DFT results

When NbWMo2Ge4Si4 (P1) is calculated with revTPSS (remark: doubtful: it includes the strain energy of another functional's geometry), the enthalpy of mixing ΔH_mix from the Cm end members WMoGe2Si2 and NbMoGe2Si2 is 0.246 meV/atom.